{"compound": "Al1 Ga2 La8", "space_group": "C2/m, No. 12", "method": "DFT-r2SCAN", "width of hyperbolic range [eV]": 0.00, "mean interband ε2 from 800 to 2500 nm": 52}